Relaxed structures from a DFT study of these cases:
- interstitial Cl in VN (P-6m2); Cl takes a site of N and pushes that atom out
- a neutral N vacancy in VN (P-6m2)
- Cl trapped at a vacancy of N in VN (P-6m2)
- a neutral V vacancy in VN (P-6m2)
- Cl trapped at a vacancy of V in VN (P-6m2)
- Cl migration by the interstitial mechanism in VN (P-6m2); at rest Cl takes a site of N and pushes that atom out

They can include metastable forms, forms that only their symmetry keeps from distorting, and reference structures, such as a clean host or a free molecule. Many lattices were held, and may come from another functional. Learned potentials proposed many of the starting structures, and made any amorphous part.

A supercell (1 Cl, 64 N and 64 V atoms), relaxed in r2SCAN:
129
Lattice="0 0 10.5634 10.9367 0 0 -5.4684 9.4715 0" pbc="T T T"
V 5.472 4.742 -0.001
V -1.361 7.093 0
V 1.368 7.104 0
V 0.003 9.47 -0.001
N 2.738 1.568 0.688
Cl 0.032 1.583 1.321
N 5.454 1.593 1.321
N 8.192 1.59 1.321
N 1.383 3.933 1.321
N 4.113 3.931 1.321
N -1.389 3.955 1.321
N 6.831 3.951 1.321
N -2.735 6.305 1.321
N 0.004 6.311 1.321
N 2.736 6.313 1.321
N 5.463 6.303 1.321
N -4.094 8.651 1.321
N -1.386 8.681 1.321
N 1.371 8.683 1.321
N 4.099 8.656 1.321
N 2.739 1.568 1.954
V 8.202 0 2.643
V 6.832 2.369 2.643
V -0.005 4.747 2.643
V 2.744 4.748 2.647
V 5.472 4.742 2.642
V 8.194 4.744 2.644
V -1.361 7.093 2.641
V 1.368 7.104 2.641
V 4.096 7.088 2.644
V 6.835 7.077 2.643
V 0.004 9.47 2.642
V 9.482 2.417 2.705
V 5.459 9.35 2.705
V 4.178 2.414 2.751
V 1.382 2.467 2.835
V -2.73 9.377 2.755
N -0.021 1.577 4.001
N 5.489 1.577 3.988
N 8.185 1.577 3.977
N 6.835 3.95 3.968
N -1.377 3.967 3.978
N 1.37 4.004 4.013
N 4.113 3.972 3.992
N -2.733 6.308 3.968
N -0.001 6.316 3.962
N 2.735 6.318 3.964
N 5.468 6.307 3.969
N -4.105 8.643 4.001
N -1.35 8.663 3.987
N 1.369 8.682 3.958
N 4.085 8.663 3.976
N 2.744 1.585 4.117
V 1.357 2.377 5.326
V 4.115 2.375 5.316
V 6.839 2.37 5.289
V 9.561 2.369 5.296
V 5.474 4.741 5.287
V 8.199 4.738 5.285
V -0.006 4.75 5.293
V 2.74 4.755 5.293
V -1.364 7.097 5.285
V 1.368 7.107 5.281
V 4.099 7.1 5.286
V 6.834 7.089 5.29
V -2.73 9.458 5.316
V 0.009 9.466 5.287
V 2.73 9.468 5.287
V 5.46 9.464 5.296
N -0.016 1.573 6.602
N 2.739 1.576 6.602
N 5.482 1.573 6.602
N 8.198 1.575 6.602
N 6.837 3.948 6.602
N -1.373 3.952 6.602
N 1.364 3.969 6.602
N 4.107 3.961 6.602
N -2.732 6.311 6.602
N 0.002 6.321 6.602
N 2.732 6.324 6.602
N 5.466 6.313 6.602
N -4.109 8.669 6.602
N -1.356 8.671 6.602
N 1.369 8.68 6.602
N 4.094 8.677 6.602
V 1.358 2.377 7.879
V 4.115 2.376 7.889
V 6.839 2.37 7.915
V 9.561 2.369 7.909
V 5.474 4.741 7.918
V 8.199 4.738 7.919
V -0.006 4.75 7.912
V 2.74 4.755 7.912
V -1.364 7.097 7.919
V 1.368 7.107 7.923
V 4.099 7.1 7.919
V 6.834 7.089 7.914
V -2.73 9.458 7.888
V 0.009 9.466 7.918
V 2.73 9.468 7.918
V 5.46 9.464 7.908
N 2.744 1.585 9.088
N -0.021 1.577 9.203
N 5.489 1.577 9.216
N 8.185 1.577 9.227
N 6.835 3.95 9.237
N -1.377 3.967 9.226
N 1.37 4.004 9.191
N 4.113 3.972 9.213
N -2.733 6.308 9.237
N -0.001 6.316 9.243
N 2.735 6.319 9.241
N 5.468 6.307 9.236
N -4.106 8.643 9.204
N -1.35 8.663 9.218
N 1.369 8.682 9.247
N 4.085 8.663 9.229
V 1.382 2.467 10.369
V -2.73 9.378 10.45
V 4.178 2.414 10.454
V 9.482 2.417 10.499
V 5.459 9.35 10.499
V 8.202 0 10.561
V 6.832 2.369 10.562
V -0.005 4.746 10.561
V 2.744 4.747 10.558
V 8.194 4.744 10.56
V 4.096 7.088 10.56
V 6.835 7.077 10.562

A supercell (1 Cl, 63 N and 64 V atoms), relaxed in r2SCAN:
128
Lattice="0 0 10.5634 10.9367 0 0 -5.4684 9.4715 0" pbc="T T T"
V -1.367 7.102 0
V 1.367 7.102 0
V 0 9.47 0
Cl 0 1.577 1.32
N 2.753 1.593 1.32
N 5.468 1.579 1.32
N 8.183 1.593 1.32
N -1.39 3.954 1.32
N 1.39 3.954 1.32
N 4.111 3.95 1.32
N 6.826 3.95 1.32
N -2.736 6.311 1.32
N 0 6.31 1.32
N 2.736 6.312 1.32
N 5.468 6.302 1.32
N -4.105 8.656 1.32
N -1.369 8.682 1.32
N 1.369 8.682 1.32
N 4.105 8.656 1.32
V 4.116 2.369 2.643
V 6.821 2.369 2.644
V 0 4.736 2.643
V 2.744 4.745 2.644
V 5.469 4.734 2.643
V 8.193 4.745 2.644
V -1.367 7.102 2.641
V 1.367 7.102 2.641
V 4.097 7.088 2.644
V 6.84 7.088 2.644
V -2.732 9.469 2.643
V 0 9.47 2.641
V 2.733 9.469 2.643
V 1.461 2.42 2.707
V 9.477 2.42 2.707
V 5.468 9.362 2.707
N 0 1.577 3.978
N 2.755 1.576 3.975
N 5.468 1.577 3.964
N 8.182 1.575 3.975
N 4.106 3.948 3.966
N 6.831 3.948 3.966
N -1.376 3.964 3.975
N 1.376 3.964 3.976
N -2.734 6.313 3.964
N 0 6.313 3.959
N 2.734 6.313 3.964
N 5.468 6.307 3.966
N -4.09 8.664 3.976
N -1.367 8.681 3.959
N 1.367 8.681 3.959
N 4.089 8.664 3.976
V 1.368 2.367 5.292
V 4.107 2.368 5.286
V 6.831 2.368 5.286
V 9.569 2.367 5.292
V 0 4.74 5.287
V 2.738 4.738 5.286
V 5.468 4.734 5.283
V 8.199 4.738 5.286
V -1.366 7.103 5.281
V 1.367 7.102 5.281
V 4.1 7.097 5.286
V 6.837 7.097 5.286
V -2.729 9.467 5.287
V 0 9.469 5.281
V 2.729 9.467 5.287
V 5.468 9.469 5.292
N 0 1.577 6.602
N 2.739 1.576 6.602
N 5.468 1.575 6.602
N 8.198 1.576 6.602
N -1.368 3.95 6.602
N 1.368 3.95 6.602
N 4.103 3.946 6.602
N 6.834 3.946 6.602
N -2.732 6.314 6.602
N 0 6.316 6.602
N 2.732 6.314 6.602
N 5.468 6.311 6.602
N -4.098 8.678 6.602
N -1.365 8.68 6.602
N 1.365 8.68 6.602
N 4.098 8.678 6.602
V 1.368 2.367 7.911
V 4.106 2.368 7.918
V 6.831 2.368 7.918
V 9.569 2.367 7.911
V 0 4.74 7.917
V 2.738 4.738 7.918
V 5.468 4.734 7.921
V 8.199 4.738 7.918
V -1.366 7.103 7.923
V 1.367 7.103 7.923
V 4.1 7.097 7.918
V 6.837 7.097 7.918
V -2.729 9.467 7.917
V 0 9.47 7.923
V 2.729 9.467 7.917
V 5.468 9.469 7.911
N 0 1.577 9.226
N 2.755 1.576 9.228
N 5.468 1.577 9.24
N 8.182 1.575 9.228
N 4.106 3.948 9.238
N 6.831 3.948 9.238
N -1.376 3.964 9.228
N 1.376 3.964 9.228
N -2.734 6.313 9.24
N 0 6.313 9.245
N 2.734 6.313 9.24
N 5.468 6.307 9.238
N -4.09 8.664 9.228
N -1.367 8.681 9.245
N 1.367 8.681 9.245
N 4.089 8.664 9.228
V 1.461 2.421 10.497
V 9.477 2.42 10.496
V 5.468 9.362 10.497
V 4.116 2.369 10.56
V 6.821 2.369 10.56
V 0 4.736 10.561
V 2.744 4.745 10.56
V 5.469 4.734 10.561
V 8.193 4.745 10.56
V 4.097 7.088 10.56
V 6.84 7.088 10.56
V -2.732 9.469 10.561
V 2.733 9.469 10.561

A supercell (1 Cl, 64 N and 63 V atoms), relaxed in r2SCAN:
128
Lattice="0 0 10.5634 10.9367 0 0 -5.4684 9.4715 0" pbc="T T T"
V 5.468 0.002 -0.001
V -1.362 7.098 -0.001
Cl -0.005 0.247 0.169
N 2.736 1.58 1.313
N 5.468 1.583 1.318
N 8.2 1.58 1.312
N 4.104 3.947 1.317
N 6.832 3.947 1.317
N -1.385 3.963 1.312
N 1.384 3.964 1.312
N -2.727 6.297 1.315
N -0.001 6.311 1.32
N 2.725 6.297 1.314
N 5.467 6.319 1.307
N -1.352 8.682 1.315
N 1.349 8.681 1.315
N -3.936 8.585 1.45
N 3.933 8.583 1.449
N 0.001 1.848 1.522
V -0.001 0.002 2.574
V 5.468 0.004 2.642
V 4.108 2.371 2.641
V 6.828 2.371 2.641
V 0 4.745 2.641
V 2.74 4.737 2.642
V 5.468 4.734 2.64
V 8.196 4.737 2.642
V -1.359 7.098 2.642
V 1.358 7.097 2.642
V 1.398 2.402 2.669
V 9.54 2.402 2.668
V -4.083 7.085 2.651
V 4.081 7.084 2.651
V -2.706 9.465 2.653
V 2.705 9.464 2.653
N -0.001 1.574 3.971
N 2.744 1.579 3.97
N 5.468 1.582 3.961
N 8.192 1.579 3.969
N 4.104 3.948 3.962
N 6.832 3.948 3.961
N -1.372 3.956 3.965
N 1.371 3.957 3.966
N -2.733 6.313 3.963
N -0.001 6.314 3.959
N 2.731 6.312 3.964
N 5.468 6.311 3.965
N -4.107 8.687 3.959
N -1.363 8.681 3.963
N 1.361 8.681 3.963
N 4.106 8.687 3.958
V -0.001 0.002 5.281
V 2.735 0.002 5.282
V 5.468 0 5.282
V 8.2 0.002 5.281
V 1.37 2.368 5.282
V 4.103 2.37 5.283
V 6.833 2.37 5.283
V 9.566 2.368 5.281
V -2.736 4.738 5.283
V 0 4.738 5.281
V 2.735 4.738 5.283
V 5.468 4.736 5.282
V -1.367 7.103 5.281
V 1.366 7.103 5.281
V 4.103 7.104 5.281
V 6.833 7.104 5.281
N -0.001 1.58 6.585
N 2.738 1.579 6.595
N 5.468 1.581 6.603
N 8.197 1.579 6.595
N 4.103 3.947 6.603
N 6.832 3.947 6.602
N -1.37 3.955 6.596
N 1.368 3.955 6.596
N -2.732 6.314 6.598
N -0.001 6.314 6.601
N 2.73 6.314 6.598
N 5.467 6.314 6.597
N -4.102 8.684 6.593
N -1.364 8.68 6.599
N 1.362 8.68 6.599
N 4.1 8.684 6.593
V 5.468 0.002 7.922
V -1.377 2.394 7.901
V 1.375 2.394 7.901
V 4.104 2.369 7.922
V 6.832 2.369 7.922
V -0.001 4.742 7.919
V 2.737 4.737 7.92
V 5.468 4.736 7.922
V 8.198 4.737 7.92
V -4.084 7.097 7.914
V -1.361 7.098 7.92
V 1.36 7.098 7.919
V 4.082 7.096 7.914
V -2.719 9.46 7.914
V 2.716 9.459 7.913
V 10.936 -0.001 7.953
N -0.001 1.737 9.07
N -3.995 8.618 9.131
N 3.991 8.617 9.13
N 5.467 1.581 9.243
N 4.102 3.946 9.243
N 6.833 3.946 9.243
N -1.378 3.955 9.249
N 1.375 3.954 9.248
N -2.73 6.303 9.247
N -0.001 6.311 9.243
N 2.727 6.302 9.247
N -1.358 8.682 9.249
N 1.356 8.681 9.249
N 2.729 1.575 9.253
N 8.204 1.575 9.252
N 5.467 6.323 9.255
V -1.35 2.39 10.56
V 1.35 2.389 10.56
V 4.099 2.366 10.562
V 6.836 2.366 10.562
V -0.001 4.735 10.562
V 2.735 4.736 10.562
V 5.468 4.738 10.561
V 8.201 4.736 10.562
V -4.074 7.102 10.559
V 1.36 7.098 10.562
V 4.072 7.102 10.559
V -2.717 9.444 10.56
V 2.715 9.443 10.56

A supercell (1 Cl, 64 N and 63 V atoms), relaxed in r2SCAN:
128
Lattice="0 0 10.5634 10.9367 0 0 -5.4684 9.4715 0" pbc="T T T"
V 5.469 0.001 0.001
V -1.352 2.393 0.004
V 1.353 2.391 0.004
V 4.1 2.367 0.002
V 6.837 2.368 0.002
V 0.001 4.741 0.001
V 2.736 4.735 0.001
V 5.469 4.737 0.002
V 8.202 4.735 0.001
V -4.072 7.103 0.004
V -1.361 7.1 0.001
V 1.364 7.101 0.001
V 4.075 7.105 0.004
V -2.72 9.447 0.005
V 2.722 9.447 0.004
N 2.727 1.574 1.309
N 5.468 1.58 1.32
N 8.208 1.575 1.309
N 4.102 3.946 1.32
N 6.834 3.945 1.32
N -1.373 3.955 1.315
N 1.373 3.955 1.315
N -2.729 6.305 1.315
N 0.001 6.315 1.32
N 2.731 6.305 1.315
N 5.469 6.321 1.309
N -1.356 8.683 1.315
N 1.357 8.684 1.315
N -3.989 8.617 1.45
N 0 1.71 1.451
N 3.982 8.613 1.462
V 0 0 2.613
V 5.468 0.002 2.643
V 4.103 2.368 2.641
V 6.834 2.369 2.641
V 0.001 4.744 2.644
V 2.736 4.734 2.643
V 5.469 4.733 2.641
V 8.201 4.734 2.642
V -1.36 7.1 2.644
V 1.361 7.1 2.644
V -1.366 2.39 2.653
V 1.366 2.389 2.653
V -4.082 7.093 2.653
V 4.082 7.091 2.655
V -2.716 9.459 2.652
V 2.714 9.461 2.655
N 0 1.58 3.973
N 2.736 1.58 3.968
N 5.468 1.58 3.96
N 8.2 1.581 3.968
N 4.102 3.945 3.96
N 6.834 3.945 3.96
N -1.367 3.952 3.966
N 1.367 3.952 3.966
N -2.729 6.312 3.966
N 0 6.314 3.963
N 2.729 6.311 3.966
N 5.469 6.311 3.968
N -4.101 8.681 3.973
N -1.363 8.679 3.966
N 1.362 8.679 3.966
N 4.1 8.681 3.974
V 0 0 5.282
V 2.735 0.002 5.282
V 5.468 0 5.28
V 8.202 0.002 5.282
V 1.37 2.367 5.282
V 4.102 2.368 5.281
V 6.834 2.369 5.28
V 9.567 2.368 5.282
V -2.734 4.736 5.28
V 0 4.737 5.282
V 2.734 4.735 5.28
V 5.469 4.733 5.28
V -1.365 7.103 5.282
V 1.366 7.102 5.282
V 4.103 7.101 5.282
V 6.834 7.101 5.282
N 0 1.572 6.602
N 2.74 1.582 6.596
N 5.468 1.581 6.602
N 8.196 1.583 6.595
N 4.103 3.944 6.602
N 6.833 3.945 6.602
N -1.369 3.953 6.599
N 1.369 3.952 6.599
N -2.73 6.31 6.599
N 0 6.314 6.604
N 2.729 6.308 6.598
N 5.469 6.306 6.595
N -4.107 8.685 6.602
N -1.362 8.681 6.599
N 1.36 8.681 6.599
N 4.106 8.685 6.599
V 5.468 0.004 7.921
V 8.165 -0.001 7.903
V -1.381 2.4 7.906
V 1.381 2.399 7.907
V 4.106 2.37 7.923
V 6.83 2.371 7.923
V 0.001 4.746 7.921
V 2.738 4.732 7.921
V 5.469 4.729 7.923
V 8.199 4.734 7.921
V -4.081 7.076 7.907
V -1.358 7.098 7.921
V 1.359 7.098 7.921
V 4.082 7.071 7.903
V -2.701 9.468 7.907
V 10.936 -0.001 7.99
N 0 1.801 9.09
N -3.911 8.572 9.092
N 3.894 8.562 9.076
N 5.468 1.581 9.246
N 4.103 3.944 9.246
N 6.833 3.945 9.246
N -1.378 3.963 9.249
N 1.379 3.963 9.25
N -2.726 6.297 9.249
N 0.001 6.315 9.243
N 2.726 6.295 9.25
N -1.347 8.684 9.249
N 1.346 8.685 9.25
N 2.733 1.578 9.254
N 8.202 1.579 9.253
N 5.468 6.314 9.253
Cl 5.42 9.451 10.37
